| Crystal | Space group | Method | Remark | Magnetic moment per atom [μB per atom] |
|---|---|---|---|---|
| Mo₅S₁₆ | P1, no. 1 | r2SCAN+rVV10 | - | 0.0 |
| Si2S5 | P1 | r2SCAN+rVV10 | - | 0.0 |
| Y₂IrO₅ | P1̄, no. 2 | r2SCAN meta-GGA | the magnetic order is undecided | 0.1 |
| Ge₂IrO₆ | P2₁/c, no. 14 | r2SCAN meta-GGA | - | 0.0 |
| SrTb2Fe2O7 | P42/mnm | r2SCAN+U+rVV10 | 4f moments left out | 0.0 |
| ScMoSbO₆ | P2₁2₁2, no. 18 | r2SCAN+rVV10 | - | 0.0 |
| CdZn₄O₅ | P3m1, no. 156 | r2SCAN meta-GGA | - | 0.0 |
| NpBN | Cmcm, no. 63 | r2SCAN meta-GGA | - | 0.0 |
| Ag₂Mg₂O₃ | I4₁/amd, no. 141 | r2SCAN+rVV10 | - | 0.0 |
| ScSn₂Bi₃ | P3̄m1, no. 164 | r2SCAN+rVV10 | - | 0.0 |
| Hf₂Mo₂N | R3̄m, no. 166 | r2SCAN meta-GGA | - | 0.0 |
| Fe₃Ru₃Ag | P3m1, no. 156 | r2SCAN meta-GGA | the magnetic order is undecided | 1.2 |
| CsICl2 | R-3m | r2SCAN meta-GGA | - | 0.0 |
| Mn₃Se₂S | Cmcm, no. 63 | r2SCAN+rVV10 | - | 0.0 |
| SrSc₂IrO₆ | Pc, no. 7 | r2SCAN meta-GGA | the magnetic order is undecided | 0.1 |
| NbV₅Au₂ | P4̄m2, no. 115 | r2SCAN meta-GGA | - | 0.0 |
| Ti6Nb3Mn12AlSn2 | P-3m1 | r2SCAN meta-GGA | the magnetic order is undecided | 0.5 |
| Zn₅Te₃Se₂ | I4/mmm, no. 139 | r2SCAN+rVV10 | - | 0.0 |
| ReFeNi₂ | Pmma, no. 51 | r2SCAN meta-GGA | - | 0.0 |
| PtHfTeSe6 | P1 | r2SCAN+rVV10 | - | 0.0 |
| Sr4Sb2O9 | P21/c | r2SCAN meta-GGA | - | 0.0 |
| TiNbSn₂ | C2, no. 5 | r2SCAN meta-GGA | - | 0.0 |
| potassium hexafluorophosphate | R3̄, no. 148 | r2SCAN meta-GGA | - | 0.0 |
| Ti₅Mn₇N₂ | I4̄m2, no. 119 | r2SCAN meta-GGA | the magnetic order is undecided | 0.0 |
| Nb₄VTe₄ | P2/m, no. 10 | r2SCAN meta-GGA | - | 0.0 |
| LaFeGa6 | P4/mmm | r2SCAN meta-GGA | - | 0.0 |
| Nd₂Tb₄O₈(O₂) | Cm, no. 8 | r2SCAN meta-GGA | 4f moments left out | 0.0 |
| YCo₃Si | P4/nmm, no. 129 | r2SCAN meta-GGA | the magnetic order is undecided | 0.9 |
| Sr3NiO5 | P-1 | r2SCAN+U | the magnetic order is undecided | 0.1 |
| AlHfVO₆ | C2, no. 5 | r2SCAN meta-GGA | - | 0.0 |
| Y₂Mn₃P₄ | Pnma, no. 62 | r2SCAN+rVV10 | - | 0.0 |
| CaMn₂Co₅ | P3̄m1, no. 164 | r2SCAN meta-GGA | the magnetic order is undecided | 2.0 |